Simulation summary

- tetragonal Rb₂Mg₇Te₈ (space group P4̄m2), face: (1 1 9): r2SCAN+rVV10, with faces that a learned potential relaxed and DFT didn't formation energy of a 5 nm particle, from slabs that a learned potential relaxed and DFT didn't -0.952 eV per atom
- WRu2Zn (space group Fm-3m), face: (1 0 0): PBEsol, with faces that a learned potential relaxed and DFT didn't formation energy of a 5 nm particle, from slabs that a learned potential relaxed and DFT didn't 0.247 eV per atom